{"compound": "amorphous WO3 (a proxy for native W oxide) versus amorphous SiO2 at OH surface densities of 4.1 and 4.1 nm⁻² respectively", "system": "initial uptake of HfCl4 after the inhibitor bis(dimethylamino)dimethylsilane (100 Pa; a layer with a one-molecule gap in each cell wherever it stays), p_precursor = 10 Pa", "method": "transition-state theory on r2SCAN+rVV10 (no better than guessing on published processes)", "remark": "this method missed its lab check on sticking probabilities; first steps on ideal surfaces, not a film's selectivity; one patch of a glass that a learned potential made; the slab has a lower form; this approach missed its lab check on selectivity; uptake on SiO2 may be too high; uptake on oxidised W may be too high", "orders of magnitude in uptake-rate ratio, oxidized W over SiO2, at 150 °C": 0.1, "orders of magnitude in uptake-rate ratio, oxidized W over SiO2, at 250 °C": 0.5, "orders of magnitude in uptake-rate ratio, oxidized W over SiO2, at 350 °C": 1.1}